Computed values

1. Sc₄HfCu (P4/mmm), with the lattice vectors of Sc₄HfAg: HISS calculated band gap 0.00 eV
2. RbAgGaF₅ (Pmmm): PBEsol volume 16.5 Å³ per atom
3. In3C2 (R-3m): r²SCAN density of states within about 0.2 eV of the Fermi level 0.454 states/eV per atom
4. SrCa3Zn2 (P4mm): r²SCAN resistivity from phonons at 300 K (in the basal plane) 22.71 μΩ cm, resistivity from phonons at 300 K (along c) 21.18 μΩ cm, electron-phonon coupling constant λ 0.279, electrons' mean free path at 300 K 8.928 nm
5. Al₃GaSb₂Bi₂ (Fmm2): HSE06 calculated smallest direct gap 0.773 eV
6. InAlPAs (R3m), +1% biaxial (0001) strain at constant perpendicular cell length: DSH calculated smallest direct gap 1.989 eV
7. CIN (R3m), under 1 GPa pressure: vdW-DF2 volume 25.2 Å³ per atom
8. MgMoBr6 (R-3): r²SCAN net moment 0.25 μB per atom
9. TaAlSn (Imma): HSE06 density of states within about 0.4 eV of the Fermi level 0.371 states/eV per atom, shear modulus (Hill average) 52.86 GPa, Young's modulus (Hill average) 135.0 GPa, highest zone-centre vibration of the computed cell 321.7 cm⁻¹, Poisson's ratio (Hill average) 0.277, longitudinal speed of sound in a polycrystal 4.616 km/s
10. BaCaY₄O₈ (F4̄3m): r²SCAN hole mass (harmonic mean over directions) 1.810 m_e, highest zone-centre vibration of the computed cell 580.5 cm⁻¹, energy of mixing from BaY2O4 and CaY2O4 in the Fd-3m structure 10.83 meV/atom
11. NbNi₄ (I4/m): PBEsol elastic constant C33 302.0 GPa, elastic constant C44 118.8 GPa, Poisson's ratio (Hill average) 0.342, longitudinal speed of sound in a polycrystal 6.027 km/s, transverse speed of sound in a polycrystal 2.954 km/s, elastic Debye temperature 435.9 K
12. GaAl₃As₃Sb (R3m): r²SCAN lattice constant a 8.206 Å, lattice constant c 10.04 Å, density 4.230 g/cm³, mean distance to the nearest neighbour 2.495 Å